free-standing 1H-WS2 monolayer with one top-face S monovacancy and a single C atom on the sheet by r2SCAN+rVV10 (remark: barely checked against measurements) -> energy relative to an adatom on the pristine sheet (at its deepest site) -5.24 eV
one V atom on free-standing monolayer 1T-SnS2 with two S vacancies, one in each face and as close as they can be by rev-vdW-DF2 on r2SCAN+rVV10 geometries (remark: the same calculation in r2SCAN+rVV10 missed its lab check; a lower state that displaces an atom of the sheet isn't counted) -> energy relative to an adatom on the pristine sheet (at its deepest site) -0.43 eV
lone Ag adatom on a suspended 1H-MoS2 sheet, one layer thick, strained 2% in biaxial tension, with two nearest S vacancies on opposite surfaces by HSE06+rVV10 on r2SCAN+rVV10 geometries (remark: the same calculation in r2SCAN+rVV10 missed its lab check) -> energy relative to an adatom on the pristine sheet (at the transition state for passing through) 0.47 eV